Calculated properties

Formula & Symmetry & Method & Electron-phonon coupling strength calculated with r2SCAN at a hole concentration of 0.05 per atom & Logarithmic average phonon frequency ω_log at 0.05 holes per atom in r2SCAN [meV] & Superconducting T_c from an anisotropic r2SCAN calculation at a hole concentration of 0.05 per atom [K] & Superconducting T_c at 0.05 holes/atom (r2SCAN) [K] & experiment \\
\hline
Ag2HgSnSe2S2 & C2 & DFT (r2SCAN) & 0.47 & 6.0 & 0.6 & 0.5 & - \\
CdZnGe2As4 & I-4 & DFT (r2SCAN) & 0.28 & 13.3 & 0.0 & 0.0 & - \\
24R-SiC & R3m & DFT (r2SCAN) & 0.28 & 60.0 & 0.1 & 0.1 & SiC (phase not stated): superconducting temperature 1.4 K (B-doped) \\